SevenNet-l3i5 (machine-learned potential) run on orthorhombic ordered Sn0.25Si0.75 [Cmcm], under biaxial strain of -2.25% in the (100) plane, other dimensions fixed finished: elastic strain energy = 11.71 meV atom⁻¹, mean in-plane stress σ∥ (positive = tensile) = -3.649 GPa